crystal; symmetry; case; method; electron effective mass m* [m_0]
wurtzite MgSe; P63mc; -; r²SCAN; 0.22
Cu2InAlS2Te2; P1; -; r²SCAN; 0.15
potassium indium antimonide (KInSb); C2/m; -; r²SCAN; 0.15
ordered InSe0.5S0.5; P2/m; 1/1 superlattice; r²SCAN; 0.32